Calculated properties

crystal  space group  case  theory  result
TiCo₂NiSi₅  #156  +1.6% strain applied along the [11-20] axis  PBEsol  volume 13.2 Å³/atom
RbCdInCl₆  #149  -  r2SCAN  shear modulus (Hill average) 6.71 GPa; Young's modulus (Hill average) 17.79 GPa; elastic constant C11 36.49 GPa; elastic constant C12 19.11 GPa; elastic constant C13 12.28 GPa